{"compound": "Ag3VSe3S", "space_group": "R3m", "method": "r2SCAN+rVV10", "bulk modulus [GPa]": 25}
{"compound": "Y4Au3Ga", "space_group": "Pmm2", "method": "DFT (r2SCAN)", "bulk modulus [GPa]": 84}
{"compound": "AgCuLa2O2Te2", "space_group": "P-4m2", "method": "DFT (r2SCAN)", "bulk modulus [GPa]": 70}
{"compound": "Cu9ZnGa2", "space_group": "P4/mmm", "method": "DFT (r2SCAN)", "bulk modulus [GPa]": 149}
{"compound": "Ca2CrNb2O8", "space_group": "P-1", "method": "r2SCAN+U", "bulk modulus [GPa]": 96}
{"compound": "Zr2Si2SeS", "space_group": "P4mm", "method": "DFT (r2SCAN)", "bulk modulus [GPa]": 111}
{"compound": "BaSiZn", "space_group": "P6_3/mmc", "method": "DFT (r2SCAN)", "bulk modulus [GPa]": 48}
{"compound": "CuRhY", "space_group": "Cmcm", "method": "DFT (r2SCAN)", "bulk modulus [GPa]": 120}